First-principles data

PET-OMAD-S (machine-learned potential) predicts that ZnCd2Se3 (P3m1) (biaxially strained by +1.5% in the (11-20) plane) has a strain energy of 3.048 meV atom⁻¹ and an average in-plane normal stress (+ tensile, − compressive) of 1.242 GPa.

r2SCAN gives ScGeSbTe4 (Cmme) (biaxially strained by +1.6% in the (001) plane) a strain energy of 3.705 meV atom⁻¹ and an average in-plane normal stress (+ tensile, − compressive) of 1.266 GPa.

MACE-MPA-0 (machine-learned potential) gives a 2D sheet of VPBr (biaxial strain ε∥ = -1%) a strain energy of 1.458 meV atom⁻¹ and a mean normal membrane stress (tension positive) of -0.744 N/m.

PET-MAD-S 1.6 (machine-learned potential) predicts that Zr3Hf2O10 (R-3m) (under uniaxial strain of -3% in the [0001] direction) has a strain energy of 7.197 meV atom⁻¹ and a σ_uniaxial (tensile > 0) of -7.129 GPa.

rigid-ion Morse (force field) predicts that scandium aluminate (ScAlO3) (R3c) (under uniaxial strain of -2.4% in the [0001] direction) has a strain energy of 4.654 meV atom⁻¹ and a σ_uniaxial (tensile > 0) of -6.179 GPa.

MACE-MPA-0 (machine-learned potential) predicts that CuIn2Sn2 (C2/c) (-1.5% uniaxial strain along [010]) has a strain energy of 0.628 meV atom⁻¹ and a σ_uniaxial (tensile > 0) of -0.572 GPa.

PET-OMAD-S (machine-learned potential) predicts that NiCu2Zn (P4/mmm) (+1.5% uniaxial strain along [001]) has a strain energy of 0.956 meV atom⁻¹ and a σ_uniaxial (tensile > 0) of 1.804 GPa.

GFN1-xTB (tight binding) predicts that Ge5Si3 (P3m1) (under uniaxial strain of +1% in the [11-20] direction, other dimensions fixed) has a strain energy of 0.926 meV atom⁻¹ and a σ_uniaxial (tensile > 0) of 1.245 GPa.

PET-OMAD-S (machine-learned potential) gives lead(II) fluoride (PbF2) (Fm-3m) (biaxially strained by -1.2% in the (001) plane) a strain energy of 1.372 meV atom⁻¹ and an average in-plane normal stress (+ tensile, − compressive) of -1.108 GPa.

PBEsol predicts that a 2D sheet of GeSb2SeTe3 (+1% uniaxial strain along the shortest lattice vector, other dimensions fixed) has a strain energy of 0.466 meV atom⁻¹ and a uniaxial stress (tension positive) of 0.928 N/m.

PBEsol predicts that AgLiF4 (P2_1/c) (under uniaxial strain of +1.5% in the [100] direction) has a strain energy of 0.489 meV atom⁻¹ and a σ_uniaxial (tensile > 0) of 0.807 GPa.

SevenNet-0 (machine-learned potential) predicts that Rb4GeS4 (P-43m) ((001) plane strained biaxially by -4.5%, remaining dimensions unchanged) has a strain energy of 13.64 meV atom⁻¹ and an average in-plane normal stress (+ tensile, − compressive) of -1.676 GPa.